Simulation summary

crystal, space group, case, method, cell volume per atom [Å³/atom]
Sn2AsBr, Amm2, +3% uniaxial strain along [100], rev-vdW-DF2, 28.1